- γ-gallium selenide [R3m], gallium vacancy defect, site 3a at 0 0 0.1, in the growth that favours it most: r2SCAN+rVV10 with HSE06 band edges (remark: further charges may be stable) E_form at the VBM (q = 0) 2.30 eV, E_form at the VBM (q = -1) 2.36 eV, E_form at the VBM (q = -2) 3.83 eV, E_form at the VBM (q = -3) 5.42 eV
- BiInTe2 [R3m], N on Te's site, site 3a at 0 0 0.41, in the growth that favours it most: r2SCAN+rVV10 with HSE06 band edges (remark: The perfect crystal gains by a distortion that a defect or a carrier set off in another calculation, so it is probably unstable at 0 K, and these numbers are for the undistorted form) E_form at the VBM (q = 0) 2.07 eV, E_form at the VBM (q = -1) 2.07 eV